At the r2SCAN level, the (100) surface of Mn2Ga5 (space group P4/mbm) (8.7 Å film) shows a work function Φ of 4.16 eV.